1. CrMoO4 in Cmmm, element: Mo: PBEsol+U+V (U and V by linear response) largest moment of an atom by PBEsol+U+V 2.51 μB
2. Co3(PO4)2(OH)2 in P-1, element: Co: PBEsol+U+V (U and V by linear response) largest moment of an atom by PBEsol+U+V 3.04 μB